First-principles data

* Ba4LaSbTe4 (space group R3m): HSE06 hybrid DFT calculated bandgap 1.4 eV
* Tl3CdSbO4 (space group P-1): HSE06 hybrid DFT calculated bandgap 1.4 eV
* BaCdS2 (space group I-42d): HSEsol calculated bandgap 2.7 eV
* Ba2ZnF6 (space group Fm-3m): HSE06 hybrid DFT calculated bandgap 7.5 eV
* ordered CoSb0.75As2.25 (space group R3): DFT (PBE) calculated bandgap 0.0 eV
* Pb3GeTe4 (space group R-3m): HSE06 hybrid DFT calculated bandgap 1.0 eV
* BeZrN2 (space group I-42d): HSE06 hybrid DFT calculated bandgap 2.1 eV
* Cs2La2Ti3O10 (space group I4/mmm): r2SCAN meta-GGA calculated bandgap 2.4 eV
* AsF5 (arsenic pentafluoride) (space group P6_3/mmc): r2SCAN+rVV10 calculated bandgap 5.9 eV
* CsNbTe3 (space group C222_1), no spin: r2SCAN+rVV10 calculated bandgap 0.0 eV
* Bi2Si2O7 (space group P-1), start: r²SCAN: GW (G0W0@r2SCAN) calculated bandgap 5.6 eV
* Na2Mn2CuP2Cl (space group P4/nmm): r2SCAN+rVV10 calculated bandgap 0.0 eV
* K2LiVO4 (space group C222_1): HSE06 hybrid DFT calculated bandgap 5.5 eV
* Rb2HgGePo4 (space group I-42m): r2SCAN+rVV10 calculated bandgap 0.2 eV
* SrCuCrF7 (space group C2/c): HSE06 hybrid DFT calculated bandgap 4.4 eV
* AgF (silver(I) fluoride) (space group P6_3/mmc): HSE06 hybrid DFT calculated bandgap 1.5 eV; vs lab value: AgF (rocksalt, Fm-3m): band gap = 2.8 eV (indirect)
* NaSmO2 (space group Cccm): HSE06 hybrid DFT (remark: 4f levels left out) calculated bandgap 5.4 eV
* CsVF3 (space group P6_3/mmc): r2SCAN+rVV10 calculated bandgap 2.7 eV
* CsZnBr3 (space group Pm-3m): HSE06 hybrid DFT calculated bandgap 1.4 eV
* CaAlBO4 (space group P1): r2SCAN meta-GGA calculated bandgap 5.7 eV
* LuCuO2 (space group P6_3/mmc): DD-r2SCANH with spin-orbit coupling calculated bandgap 4.5 eV
* IrPSe (space group P2_13): HSE06 hybrid DFT calculated bandgap 2.3 eV
* NaAuTe (space group R-3c): r2SCAN+rVV10 calculated bandgap 1.6 eV
* Pd3Ga (space group Pnma), no spin: DFT (PBE) calculated bandgap 0.0 eV
* RbTaS3 (space group Pna2_1): HSE06 hybrid DFT calculated bandgap 0.9 eV
* ScV2GeB4 (space group P3m1): r2SCAN meta-GGA calculated bandgap 0.0 eV
* K4PdSn4 (space group P4_2/nmc): DFT (PBE) calculated bandgap 0.3 eV
* CoIrS3 (space group Pna2_1): HSE06 hybrid DFT calculated bandgap 1.1 eV
* CsGaTe2 (space group I-42d): r2SCAN meta-GGA calculated bandgap 1.7 eV
* Ga2SnSi2Te3 (space group R3m): HSE06 hybrid DFT calculated bandgap 0.8 eV
* KEuTi2O6 (space group Cm): r2SCAN meta-GGA calculated bandgap 0.2 eV
* TlBF4 (space group I41/amd): r2SCAN+rVV10 calculated bandgap 6.2 eV